DFT results

- GeBr$_2$ (space group P$\bar{3}$m1): rev-vdW-DF2 D$_{calc}$ 4.38 g/cc, signed distance to the hull of all other phases (positive above) -105 meV/atom
- PbSn$_3$Te$_4$ (space group Pm$\bar{3}$m): r2SCAN magnetization M 0.00 μB/atom
- ScCoC2 (space group Amm2): r2SCAN, Reuss's bound at 300 K bulk modulus in the Reuss approximation at T = 300 K from the r2SCAN meta-GGA 167.5 GPa
- Na4Mg5Se5Cl4 (space group I4/mmm): HSE06 calculated smallest valence-to-conduction band separation at the same k-point 3.02 eV